Crystal, Space group, Case, Method, Energy relative to the R-3m ordering with 14% unlike pairs [meV atom⁻¹]
Mg4Zn3O7, R-3m, "ordered, space group R-3m, 29% unlike pairs", PBEsol, -1.427